First-principles data

compound	system	theory	remark	thermodynamic transition level ε(0/-1) relative to the valence band maximum of amorphous HfO2 [eV]
an O vacancy near the interface of amorphous HfO2 on amorphous Al2O3	1.7 Å into the amorphous HfO2 from interface 2, at a site bonded to 1 Al + 2 Hf	TASK	one site in one model; the glass itself may hold the carrier; not converged with the cell's size; the same calculation in HSE06 missed its lab check	4.39